At the DFT-r2SCAN level, InAl2B2As5(010) surface [Cm, no. 8] (thickness t = 7.5 Å) shows an ionization potential of 5.42 eV.

According to DFT-PBEsol, Sr4Pd6Cu2SnSb7 [Cm, no. 8] (middle dopant–dopant configuration) (remark: doubtful: the cells may differ in a second way, such as a distortion that only some of them made, so their differences needn't come from the stated change) has an interaction energy of the pair (negative for attraction) of -0.370 eV.

At the DFT (LDA) level, CaY2Se4(110) surface [Imma, no. 74] (thickness t = 5.8 Å) (remark: doubtful: it includes the strain energy of another functional's geometry) shows a surface energy of 0.54 J/m2.

At the SOGGA level, a neutral Si vacancy (site 6 of 8) in Si2CGe [Cm] (48-atom cell, from the pure elements) (remark: doubtful: it includes the strain energy of another functional's geometry) shows a formation energy of 3.19 eV.